## surface reaction SiH2Cl2(ads) → SiHCl2(ads) + H(ads) on Ni/Si-terminated NiSi(111) initially covered with CO at 8.6 per nm², A = 1.16 nm²
r2SCAN+rVV10//rev-vdW-DF2 results
remark: the same calculation in rev-vdW-DF2 missed its lab check on clean surfaces' barriers; the barrier may be too high, as the path starts above the reactants' lowest state
transition-state energy relative to the gas-phase reactant: 1.04 eV
transition-state destabilisation relative to the clean surface, both energies referenced to the gas (positive = less stable): 1.30 eV

## SiH3CH3(ads) → SiH2CH3(ads) + H(ads) on TiSi2(111) (C54 phase, Si termination, Ti precoverage 17.6 nm⁻²), A = 1.36 nm²
rev-vdW-DF2 results
remark: this method missed its lab check on clean surfaces' barriers; the program warned about an electronic state
transition-state energy relative to the gas-phase reactant: -2.17 eV

## dissociation of adsorbed Ta(CH3)3Cl2 into adsorbed Ta(CH2)(CH3)2Cl2 and H on the Cl-covered, Al-terminated Al3Ta(110) surface (7.2 Cl nm⁻²), A = 1.4 nm²
RPBE//rev-vdW-DF2 results
remark: the layer has a lower arrangement that the search missed; the surface itself rearranges; counts from the reactant's rearranged layer; may include a further rebuilding of the surface; a lower path may have been missed
transition-state energy relative to the gas-phase reactant: 2.43 eV

## dissociation of adsorbed SiH4 into adsorbed SiH3 and H on the F-covered, Si-terminated NbSi2(10-12) surface (16.3 F nm⁻²), A = 1.53 nm²
r2SCAN+rVV10//rev-vdW-DF2 results
remark: the same calculation in rev-vdW-DF2 missed its lab check on clean surfaces' barriers; the layer has a lower arrangement that the search missed; the surface itself rearranges; the layer rearranges into a higher form than its reference, and a lower one may exist; may include a further rebuilding of the surface
transition-state energy relative to the gas-phase reactant: 1.34 eV

## reaction Rh(MeCp)(chd)* → Rh(cyclo[CH2CHCHCHCHCH])(MeCp)* + H* on Rh(111) precovered with 1.3 (MeCp) per nm², 1.57 nm² cell, chd: 1,3-cyclohexadiene
rev-vdW-DF2 results
remark: this method missed its lab check on clean surfaces' barriers; any barrier to entering the layer is left out
transition-state energy relative to the gas-phase reactant: -0.36 eV

## H loss from adsorbed HCOOH to give HCOO* and H* on Mo(321) after preadsorption of 2.4 C5H5 per nm², A = 1.67 nm²
r2SCAN+rVV10//rev-vdW-DF2 results
remark: the same calculation in rev-vdW-DF2 missed its lab check on clean surfaces' barriers; the layer has a lower arrangement that the search missed; any barrier to entering the layer is left out
transition-state energy relative to the gas-phase reactant: -1.68 eV

## the reaction Ir(EtCp)(chd)* → Ir(cyclo[C(CHCH3)CHCHCHCH])(chd)* + H* on Ir(111) precovered with 5.6 NH per nm², 1.61 nm² cell, chd: 1,3-cyclohexadiene
optB88-vdW//rev-vdW-DF2 results
remark: the same calculation in rev-vdW-DF2 missed its lab check on clean surfaces' barriers; the barrier may be too high, as the path starts above the reactants' lowest state; counts from the reactant's rearranged layer; the top may be too high, as its layer is in a higher form than the reactant's; the search may have missed a lower arrangement of the layer
transition-state energy relative to the gas-phase reactant: 0.53 eV

## reaction Si2Cl6* → 2 SiCl3* on Co/Si-terminated CoSi(100) precovered with 20.5 Co per nm², A = 1.17 nm²
optB88-vdW//rev-vdW-DF2 results
remark: the same calculation in rev-vdW-DF2 missed its lab check on clean surfaces' barriers; the path may rise further; only an estimate, as no saddle converged; further bonds break past the saddle
transition-state energy relative to the gas-phase reactant: -1.01 eV

## reaction H2* → 2 H* on Al-terminated γ-TiAl(110) precovered with 11.0 Cl per nm², A = 1.37 nm²
r2SCAN+rVV10//rev-vdW-DF2 results
remark: the same calculation in rev-vdW-DF2 missed its lab check on clean surfaces' barriers; the layer has a lower arrangement that the search missed; the barrier may be too high, as the path starts above the reactants' lowest state; the surface itself rearranges; counts from the reactant's rearranged layer; the top may be too high, as its layer is in a higher form than the reactant's; may include a further rebuilding of the surface; the layer is metastable; the saddle is mainly another motion than the bond's breaking; the slab's lower magnetic state isn't used
transition-state energy relative to the gas-phase reactant: 1.54 eV

## Me-amd* + SiH3* formation from SiH3N(C(CH3)(NCH3))(CH3)* on a (111)-oriented Ni surface, Me-amd: N,N'-dimethylacetamidinate
RPBE//rev-vdW-DF2 results
remark: it probably has a faster way to split; only an estimate, as no saddle converged; a reactant or product has no intact minimum
transition-state energy relative to the gas-phase reactant: 0.58 eV

## AlI3* → AlI2* + I* on Al-terminated Al3Ti(110) with 6.4 I nm⁻² preadsorbed, A = 1.4 nm²
optB88-vdW//rev-vdW-DF2 results
remark: the same calculation in rev-vdW-DF2 missed its lab check on clean surfaces' barriers; the layer has a lower arrangement that the search missed; the surface itself rearranges; the layer rearranges into a higher form than its reference, and a lower one may exist; only an estimate, as no saddle converged
transition-state energy relative to the gas-phase reactant: 1.38 eV
transition-state destabilisation relative to the clean surface, both energies referenced to the gas (positive = less stable): 3.76 eV

## the reaction Ru(CH2CHCH2)2(cod)* → Ru(CH2CHCH2)(CH2CHCH)(cod)* + H* on Ru(0001) precovered with 10.1 H per nm², 1.59 nm² cell, cod: 1,5-cyclooctadiene
r2SCAN+rVV10//rev-vdW-DF2 results
remark: the same calculation in rev-vdW-DF2 missed its lab check on clean surfaces' barriers; the search may have missed a lower arrangement of the layer; the barrier may be too low, as DFT didn't follow the whole path; any barrier to entering the layer is left out
transition-state energy relative to the gas-phase reactant: -1.33 eV

## reaction Al(CH3)2Cl* → Al(CH3)Cl* + CH3* on Al-terminated RuAl(100) precovered with 2.5 Me-amd per nm², 1.61 nm² cell, Me-amd: N,N'-dimethylacetamidinate
r2SCAN+rVV10//rev-vdW-DF2 results
remark: the same calculation in rev-vdW-DF2 missed its lab check on clean surfaces' barriers; the layer rearranges into a higher form than its reference, and a lower one may exist; any barrier to entering the layer is left out
transition-state energy relative to the gas-phase reactant: -0.61 eV

## reaction Al(CH3CH(CH2)CH3)2(Cp)* → Al(CH3CH(CH2)CH3)(Cp)* + CH3CH(CH2)CH3* on Al/Cu-terminated θ-CuAl2(101)
RPBE//rev-vdW-DF2 results
transition-state energy relative to the gas-phase reactant: 0.82 eV

## reaction Si3H8* → SiH3SiHSiH3* + H* on Si-terminated MnP-type RhSi(011) (axes b < a < c) precovered with 4.4 PF3 per nm², A = 1.58 nm²
RPBE//rev-vdW-DF2 results
transition-state energy relative to the gas-phase reactant: 1.90 eV

## reaction Si2H6* → 2 SiH3* on Si-terminated tetragonal MoSi2(112) precovered with 1.8 C6H6 per nm², A = 1.65 nm²
RPBE//rev-vdW-DF2 results
transition-state energy relative to the gas-phase reactant: 1.51 eV

## the reaction Ni(CH2CHCH2)(Cp)* → Ni(CH2CHCH)(Cp)* + H* on Si-terminated NiSi2(111) precovered with 5.2 CH2CHCH2 per nm², 1.15 nm² cell
RPBE//rev-vdW-DF2 results
remark: the layer has a lower arrangement that the search missed; the surface itself rearranges; counts from the reactant's rearranged layer; the top may be too high, as its layer is in a higher form than the reactant's; the search may have missed a lower arrangement of the layer
transition-state energy relative to the gas-phase reactant: 3.36 eV